Calculated properties

monoclinic Cd$_{2}$Sn$_{2}$Bi$_{3}$Sb (No. 5) by BEEF-vdW (remark: doubtful: it includes the strain energy of another functional's geometry) → formation enthalpy 0.06 eV per atom